Computed values

r2SCAN on r2SCAN+rVV10 geometries run on pristine monoclinic HfO2(-111), S atom (bonded to H and C, and to Hf of the surface; donating an H bond to O) of intact adsorbed MeSH, θ = 0.76 nm⁻² (remark: at best metastable, as a reacted form is lower) finished: ground-state q_Bader(S) = -0.17 e, Q_Bader of S (final state, incl. core-hole charge) = -0.12 e, adsorbate Bader electron gain in the core-hole state (overstates charge transfer) = 0.24
r2SCAN run on AuAl2 (Fm-3m), sulfur hopping between interstitial positions, S on an Au site with the Au atom pushed out at rest, highest saddle for 3D diffusion, S coordinated by 2 Al and 2 Au, host Al displaced from lattice sites finished: net Bader charge of sulfur = -1.25 e, Bader atomic volume of sulfur = 22.4 Å3